Compound & Symmetry & System & lab value & Functional & Result \\
\hline
ordered ZnS$_{0.6}$Se$_{0.4}$ & R3m & - & - & DFT (r2SCAN) & electron effective mass m* 0.17 m_e \\
HfZr$_{2}$N$_{3}$ & P$\bar{6}$m2 & -0.5% (0001) biaxial strain & - & DFT (PBEsol) & volume per atom 11.5 Å^3/atom \\
hexagonal diamond Si & P6$_{3}$/mmc & - & Si (diamond, Fd-3m): smallest direct gap = 3.4 eV (approximate) & DFT (PBEsol) & calculated smallest valence-to-conduction band gap at the same k-point 0.965 eV \\
In$_{3}$Te$_{2}$S & P$\bar{3}$m1 & -1.5% (0001) biaxial strain & - & DFT (PBE) & calculated E$_{g}$ 0.00 eV \\